r2SCAN+D3(BJ) predicts that monoclinic GaLiSSe (Cm, no. 8) (remark: doubtful: it includes the strain energy of another functional's geometry) has a formation energy from the elements of -1.0 eV per atom. PBEsol gives tetragonal GaCu₂BTe₄ (I-4, no. 82) (+0.5% uniaxial strain along [100]) (remark: doubtful) a low-frequency dielectric constant of 14. MS0 predicts that In2Ga5AlP8 (P3m1) has a formation energy from the elements of -0.4 eV per atom. HISS predicts that rock-salt TiC (Fm-3m) (+2% uniaxial strain along [111]) has a near-Fermi-level density of states (DOS, window half-width ≈ 0.2 eV) of 0.085 states/eV per atom, a strain energy of 6.460 meV atom⁻¹ and a stress along the uniaxial loading direction (positive for tension) of 10.68 GPa.